formula & symmetry & case & functional & remark & result \\
\hline
Cu$_2$SnTe$_3$ & Cm & Ag on the Cu site, 1 in 10 & BEEF-vdW & - & density of states within about 0.4 eV of the Fermi energy 0.214 states/eV per atom \\
Sc$_3$NiIn$_2$ & P4/mmm & - & optB88-vdW & - & density of states within about 0.4 eV of the Fermi energy 0.748 states/eV per atom \\
TiNbPdZn & P4mm & neutral Zn vacancy, 32-atom cell & DFT-PBEsol & - & density of states within about 0.4 eV of the Fermi energy 0.833 states/eV per atom \\
TaWIr$_3$Co$_3$ & Amm2 & Mn on the Ir site (site 1 of 2), 1 in 12 & DFT (r2SCAN) & - & density of states within about 0.4 eV of the Fermi energy 0.681 states/eV per atom \\
Ta$_3$Nb$_4$CN$_6$ & I4mm & - & rev-vdW-DF2 & - & density of states within about 0.4 eV of the Fermi energy 0.414 states/eV per atom \\
IrCuS3 & C2/m & - & DFT (r2SCAN) & - & density of states within about 0.4 eV of the Fermi energy 0.485 states/eV per atom \\
Ag$_2$GaS$_3$ & Cc & - & HISS & - & density of states within about 0.4 eV of the Fermi energy 0.409 states/eV per atom \\
Sc6NiZn5 & Cmmm & neutral Sc vacancy (next to 1 Ni, 6 Sc and 7 Zn), 36-atom cell & DFT-PBEsol & - & density of states within about 0.4 eV of the Fermi energy 0.802 states/eV per atom \\
Ti4WC4N & R-3m & S substituting for N, 1 in 4 & MGGAC & - & density of states within about 0.4 eV of the Fermi energy 0.330 states/eV per atom \\
ordered Ge$_{2.5}$Si$_{2.5}$C & P1 & As on the Si site (site 5 of 5), 1 in 10 & DFT-PBEsol & - & density of states within about 0.4 eV of the Fermi energy 0.203 states/eV per atom \\
Nb$_2$Te & P4/nmm & S on the Te site, 1 in 8 & rVV10 & - & density of states within about 0.4 eV of the Fermi energy 0.691 states/eV per atom \\
Hf$_6$CN & P312 & - & rMS-RPBEl & - & density of states within about 0.4 eV of the Fermi energy 0.675 states/eV per atom; mixing energy relative to Hf$_3$N and Hf$_3$C in the P6322 structure -1.416 meV/atom \\
ScPt$_2$Zn & P4/mmm & neutral vacancy on the Sc sublattice, 32-atom cell & DFT-PBEsol & - & density of states within about 0.4 eV of the Fermi energy 0.312 states/eV per atom \\
SrZnSb$_2$ & P4/nmm & - & OFR2 & doubtful & density of states within about 0.4 eV of the Fermi energy 0.162 states/eV per atom \\
Cr2Se3 & P-31c & Zn substituting for Cr (site 2 of 3), 1 in 16 & DFT-PBEsol & - & density of states within about 0.4 eV of the Fermi energy 0.369 states/eV per atom; total spin moment per cell 44.02 Bohr magnetons; largest on-site spin moment 2.941 Bohr magnetons \\
Ti5Ta5Si6 & Amm2 & neutral Ti-on-Ta antisite (next to 5 Si, 4 Ta and 6 Ti), 32-atom cell & DFT (r2SCAN) & - & density of states within about 0.4 eV of the Fermi energy 0.679 states/eV per atom \\